Simulation summary

[DFT-HSE06] tetragonal Hf4C3N (P4/mmm), (110) surface plane, t_film = 4.6 Å: electronic DOS in a window of about ±0.2 eV centered on the Fermi energy = 0.192 states/eV per atom
[DFT-r2SCAN] tetragonal CaRhNiSi2 (I-4m2), (100) surface plane, t_film = 4.0 Å: electronic DOS in a window of about ±0.2 eV centered on the Fermi energy = 0.514 states/eV per atom
[DFT-r2SCAN] Ba2Ag2CoO2Se2 (I4/mmm), (100) surface, 8.1 Å film (remark: doubtful: the cell isn't fully relaxed): electronic DOS in a window of about ±0.2 eV centered on the Fermi energy = 0.162 states/eV per atom, spin polarisation near the Fermi level = -24.81 %, maximum local spin moment = 2.351 Bohr magnetons
[DFT-r2SCAN] tetragonal Pr2Fe2O3Se2 (I4/mmm): electronic DOS in a window of about ±0.2 eV centered on the Fermi energy = 0.396 states/eV per atom, spin polarisation near the Fermi level = -18.98 %, maximum local spin moment = 3.524 Bohr magnetons
[DFT (LDA)] BaCuBiAs (P4/nmm), (100) surface, 8.7 Å film: electronic DOS in a window of about ±0.2 eV centered on the Fermi energy = 0.404 states/eV per atom
[DFT-r2SCAN] TaWMo2C4 (P3m1), (11-20) surface, 5.8 Å film: electronic DOS in a window of about ±0.2 eV centered on the Fermi energy = 0.538 states/eV per atom
[r2SCAN+SOC] orthorhombic Zr3NbN3 (Cmcm), (001) surface plane, t_film = 11.5 Å: electronic DOS in a window of about ±0.2 eV centered on the Fermi energy = 0.524 states/eV per atom
[DFT-HSE06] monoclinic IrPdSi2 (P2_1/m), (010) surface plane, t_film = 5.3 Å: electronic DOS in a window of about ±0.2 eV centered on the Fermi energy = 0.271 states/eV per atom
[HISS] rhombohedral Mn2Fe2Co (R3m), (11-20) surface plane, t_film = 4.8 Å: electronic DOS in a window of about ±0.2 eV centered on the Fermi energy = 0.130 states/eV per atom, spin polarisation near the Fermi level = 81.78 %, maximum local spin moment = 4.043 Bohr magnetons
[r2SCAN+SOC] Hf6GaBi2 (P-62m), (10-10) surface, 19.7 Å film: electronic DOS in a window of about ±0.2 eV centered on the Fermi energy = 0.671 states/eV per atom
[DFT-r2SCAN] hexagonal Ti3ZnN (P6_3/mmc), (10-10) surface plane, t_film = 9.8 Å: electronic DOS in a window of about ±0.2 eV centered on the Fermi energy = 0.783 states/eV per atom
[DFT-r2SCAN] tetragonal Cd2SeTe (P4/nmm): electronic DOS in a window of about ±0.2 eV centered on the Fermi energy = 0.219 states/eV per atom